DFT results

[r2SCAN meta-GGA] AlGaSe₃, neutral Se vacancy defect (next to 2 Al and 1 Ga) in a sheet, 60-atom cell: vertical distance between the top and bottom atoms = 7.243 angstrom, average outward displacement of the defect's nearest neighbors = -0.040 angstrom, maximum change in position of a host atom = 0.648 angstrom
[r2SCAN meta-GGA] WNb₃Se₈, neutral Nb vacancy defect (site 1 of 3) in a sheet, 36-atom cell: vertical distance between the top and bottom atoms = 3.531 angstrom, average outward displacement of the defect's nearest neighbors = 0.083 angstrom, maximum change in position of a host atom = 0.211 angstrom